DFT results

According to r²SCAN, Se on O's site in rutile SnO2 (space group P42/mnm) (neutral, Se relaxed off the site) has a Se displacement from the ideal lattice site of 0.59 angstrom.